With one-shot HSE06 on r2SCAN+rVV10 orbitals and geometries, we obtain for a substrate-free Hf0.5Zr0.5O2 film 8 cation layers thick, cut parallel to the (110) plane of the monoclinic P21/c crystal (1 HCl adsorbed on each side of the slab per 38 Å² cell, alternating Hf and Zr cation planes) (remark: this method missed its lab check; sensitive to the arrangement of H; the k-mesh can miss a band edge) an ionisation energy (from the bulk band edge, face with the higher vacuum level) of 8.95 eV and an ionisation energy (from the bulk band edge, face with the lower vacuum level) of 8.82 eV.

Calculations on a freestanding (100)-oriented rutile SnO2 (P42/mnm) film 6 cation layers thick (2×1 cell, 2 × (O → 2 F) on each face, 30 Å² cell) with r2SCAN+rVV10 (remark: not checked against measurements; the k-mesh can miss a band edge) yield an ionisation energy (mean of both faces) of 9.90 eV, an electron affinity (mean of both faces) of 7.66 eV and a calculated band gap (counting any surface states) of 2.24 eV.

Calculations on a freestanding ZrO2 membrane with (011) faces and 6 cation layers, derived from the polar oIII polymorph (Pca2_1) (polar axis along c, 3 H2O adsorbed on each surface and 1 H⁺ transferred from the positive to the negative surface per 38 Å² cell) with r2SCAN+rVV10 (remark: the same calculation in HSE06 missed its lab check; some molecules are loosely bound and turn easily; sensitive to the arrangement of H; the k-mesh can miss a band edge) yield an ionisation energy (from the bulk band edge, polarization's negative face) of 6.84 eV.

Calculations on a β-Ga2O3 film (C2/m phase, (100) orientation, free-standing, 6 cation layers) (2×1 periodicity, unpassivated, Al substituted for Ga at 1 per 35 Å² cell in cation layer 2 from the surface, orientation indexed to a = 12.2 Å, b = 3.0 Å, c = 5.8 Å) with one-shot HSE06 on r2SCAN+rVV10 orbitals and geometries (remark: not checked against measurements; the k-mesh can miss a band edge) yield an ionisation energy (face near the dopants) of 8.18 eV, an ionisation energy (far face) of 8.19 eV, an electron affinity (face near the dopants) of 4.08 eV, an electron affinity (far face) of 4.08 eV and a calculated band gap (counting any surface states) of 4.11 eV.

Calculations on a freestanding (101)-oriented rutile GeO2 (P42/mnm) film 6 cation layers thick (2×1 surface unit cell, area 46 Å², HF adsorbed on both sides, 5 on each) with one-shot HSE06 on r2SCAN+rVV10 orbitals and geometries (remark: not checked against measurements; some molecules are loosely bound and turn easily; sensitive to the arrangement of H; the k-mesh can miss a band edge) yield an ionisation energy (face with the higher vacuum level) of 9.11 eV, an ionisation energy (face with the lower vacuum level) of 8.60 eV, an electron affinity (face with the higher vacuum level) of 5.00 eV, an electron affinity (face with the lower vacuum level) of 4.48 eV and a calculated band gap (counting any surface states) of 4.12 eV.

With r2SCAN+rVV10, we obtain for a substrate-free ZrO2 film 6 cation layers thick, cut parallel to the (001) plane of the monoclinic P21/c crystal (2 Sc_Zr and 1 V_O in a bare 2×1 cell of 54 Å², dopants in the first subsurface cation layer) (remark: not checked against measurements; includes a move of the O vacancy to the surface; the k-mesh can miss a band edge) an ionisation energy (face near the dopants) of 6.75 eV, an ionisation energy (far face) of 8.10 eV, an electron affinity (face near the dopants) of 2.62 eV, an electron affinity (far face) of 3.98 eV and a calculated band gap (counting any surface states) of 4.13 eV.

Calculations on a free-standing (100) film of 6 cation layers cut from cubic (fluorite, Fm-3m) CeO2 (with 1 × (O replaced by 2 Cl) on each face per 29 Å² cell) with one-shot HSE06 on r2SCAN+rVV10 orbitals and geometries (remark: this method missed its lab check; the k-mesh can miss a band edge) yield an ionisation energy (from the bulk band edge, mean of both faces) of 9.58 eV.

Calculations on a substrate-free Hf0.5Zr0.5O2 film 6 cation layers thick, cut parallel to the (-111) plane of the monoclinic P21/c crystal (Hf and Zr in alternate planes, with 2 H2O taken up on each face, doped with 2 Gd for Hf and 1 O vacancy per 44 Å² cell, dopants in the middle layers) with r2SCAN+rVV10 (remark: not checked against measurements; sensitive to the arrangement of H; the k-mesh can miss a band edge; 4f levels left out) yield an ionisation energy (face with the higher vacuum level before doping) of 6.63 eV, an ionisation energy (face with the lower vacuum level before doping) of 6.13 eV, an electron affinity (face with the higher vacuum level before doping) of 2.78 eV, an electron affinity (face with the lower vacuum level before doping) of 2.27 eV and a calculated band gap (counting any surface states) of 3.86 eV.

With r2SCAN+rVV10, we obtain for a freestanding HfO2 membrane with (111) faces and 6 cation layers, derived from the polar oIII polymorph (Pca2_1) (polar axis [001], adsorbed species: OH⁻ (positive face) and H⁺ (negative face), 1 each per 45 Å²) (remark: the same calculation in HSE06 missed its lab check; sensitive to the arrangement of H; the k-mesh can miss a band edge) an ionisation energy (from the bulk band edge, polarization's positive face) of 7.05 eV and an ionisation energy (from the bulk band edge, polarization's negative face) of 6.50 eV.

Calculations on a free-standing (111) film of 6 cation layers cut from monoclinic (P21/c) ZrO2 (bare, doped with 1 La for Zr and 1 interstitial H per 49 Å² cell, dopants in the middle layers) with r2SCAN+rVV10 (remark: not checked against measurements; the k-mesh can miss a band edge) yield an ionisation energy (face with the higher vacuum level) of 7.10 eV, an ionisation energy (face with the lower vacuum level) of 7.06 eV, an electron affinity (face with the higher vacuum level) of 2.95 eV, an electron affinity (face with the lower vacuum level) of 2.90 eV and a calculated band gap (counting any surface states) of 4.15 eV.

With r2SCAN+rVV10, we obtain for a free-standing 8-cation-layer (10-10) slab of hexagonal P-3m1 La2O3 (Miller indices referred to a 3.9 × 3.9 × 6.1 Å cell, clean surface) (remark: not checked against measurements; the k-mesh can miss a band edge) an ionisation energy (face with the higher vacuum level) of 4.98 eV, an ionisation energy (face with the lower vacuum level) of 4.94 eV, an electron affinity (face with the higher vacuum level) of 1.67 eV, an electron affinity (face with the lower vacuum level) of 1.63 eV and a calculated band gap (counting any surface states) of 3.30 eV.